Computed values

Within r2SCAN+rVV10, Cs10Te4Se (I4/m) is found to have a density of states effective mass for electrons of 0.33 m₀, a conduction band effective density of states N_c at 300 K of 4.8e+18 per cm³, an energy offset of the second conduction band from the first of 0.58 eV, a hole effective mass m_h* of 3.4 m₀, a valence-band density-of-states effective mass of 11 m₀ and an effective density of states at the valence band edge at 300 K of 9e+20 per cm³.

RbFeOsP₂ (I-4m2) was studied in DFT (r2SCAN), where its volume equals 20 Å³ per atom.

Li₆WAs₄ (P6₃mc) was studied in DFT (r2SCAN), where its principal EFG component V_zz at the W site equals 0.48 ×10²¹ V/m² and its W-site field-gradient asymmetry parameter equals 0.00.

Bi₂InS₄I (C2/m) was studied in r2SCAN+rVV10, where its energy above the convex hull equals 13 meV per atom, its cohesive energy equals 3.25 eV atom⁻¹, its mass per unit volume equals 6.18 g/cm3 and its heat of formation with spin-orbit effects included equals -0.487 eV atom⁻¹.

VFe3Ni4 (I4/mmm) was studied in DFT (r2SCAN), where its formation energy equals -0.1 eV atom⁻¹.

CsRbPtH₂ (R3m) was studied in r2SCAN shifted to the HSE06 gap + SOC, where its n_o(589 nm) equals 2.09 and its refractive index n_c at 589 nm equals 1.91.

Within DFT (r2SCAN), RuPO₄ (Cmcm) is found to have a per-atom electron population of the occupied Ru(4d) states of 6.2, a barycentre of the filled part of the Ru 4d band referenced to the valence band edge E_v of -2.45 eV, a per-atom electron population of the occupied P(3p) states of 1.0, a barycentre of the filled part of the P 3p band referenced to the valence band edge E_v of -7.56 eV, a per-atom electron population of the occupied O(2p) states of 5.0 and a barycentre of the filled part of the O 2p band referenced to the valence band edge E_v of -5.46 eV.

Tl₂Pa₂Se₅ (Cmce) was studied in r2SCAN+rVV10, where its d_NN(Pa–Se) equals 2.87 Å and its d_NN(Tl–Se) equals 3.26 Å.